| crystal | space group | case | method | result |
|---|---|---|---|---|
| Ba1 Mg1 O2 | P4/nmm | - | vdW-DF3-opt2 | lowest optical phonon frequency at Γ (imaginary shown as negative) 82.21 1/cm |
| Co2 Cu1 Ti2 | Immm | lattice parameters set to Ti2Co2Al values | DFT (PBEsol) | lowest optical phonon frequency at Γ (imaginary shown as negative) 95.52 1/cm |
| Mg3 O8 Si2 Zn1 | Cm | ε_[001] = +3%, uniaxial | DFT (PBEsol) | lowest optical phonon frequency at Γ (imaginary shown as negative) 73.55 1/cm |
| Ga3Al2P3Sb2 | Imm2 | -3% biaxial strain in the (001) plane | r2SCAN meta-GGA | lowest optical phonon frequency at Γ (imaginary shown as negative) 49.07 1/cm |
| Mg4 Nb1 O5 | I4/m | - | HSE06 hybrid DFT | lowest optical phonon frequency at Γ (imaginary shown as negative) -296.2 1/cm |
| Nb2W2VC5 | P3m1 | - | DFT (PBEsol) | lowest optical phonon frequency at Γ (imaginary shown as negative) 76.17 1/cm; basal-plane ρ_e-ph at 300 K 40.05 uOhm cm; ρ_ph(300 K) along c 156.4 uOhm cm; e-ph coupling constant 0.939; mean free path of electrons at 300 K 2.490 nm |
| Al1 B1 P2 | Pmn2_1 | - | DFT (PBEsol) | lowest optical phonon frequency at Γ (imaginary shown as negative) 85.76 1/cm; lattice thermal conductivity at 300 K, averaged over x, y and z 59.99 W/mK; isotopically pure lattice thermal conductivity κ_pure at 300 K, averaged over x, y and z 60.82 W/mK |
| Fe1 Ga1 Mn1 Pt1 | F-43m | lattice parameters set to MnFeNiGa values | MACE-MPA-0 (machine-learned potential) | lowest optical phonon frequency at Γ (imaginary shown as negative) 202.9 1/cm |